First-principles data

RhAs(100) surface (Pnma), film 14.1 angstroms in thickness
functional: WC
E_vac − E_F: 4.98 eV